Formula & Space group & Theory & Number of electrons in occupied 4d states per Pd atom & Occupied Pd 4d band center relative to the Fermi level [eV] & Number of electrons in occupied 4s states per As atom & Occupied As 4s band center relative to the Fermi level [eV] & Number of electrons in occupied 4p states per As atom & Occupied As 4p band center relative to the Fermi level [eV] \\
\hline
monoclinic Zr2TiNiPd3As4 & Pm & r²SCAN & 9.2 & -3.70 & 1.6 & -12.03 & 3.8 & -4.13 \\